First-principles data

Q: What does r²SCAN+D4 give for wurtzite MgO(11-20) (slab thickness = 6.6 Å)?
A: The ionization potential is 5.9 eV.
Measurements on MgO (Fm-3m) find an ionisation energy of 6.7 eV (MIES).

Q: What does LAK give for the (100) surface of Pb2SnTiO6 (space group I4/m) (8.5 Å film)?
A: The electron affinity (EA) is 4.0 eV.

Task: estimate the PBEsol result for Pd3IrPt2Ge3 (space group Pm).
Answer: DOS near E_F (about ±0.4 eV) 0.346 states/eV per atom and mixing enthalpy with respect to Pm PdPtGe and Pm PdIrGe 11.49 meV atom⁻¹

Q: What does PBEsol give for an indium substitutional on tungsten in a sheet of WTe2 (8.33% In doping)?
A: The calculated widest DOS gap near the Fermi level E_F is 0.260 eV and the calculated HOMO-LUMO energy gap ΔE_HL is 0.000 eV.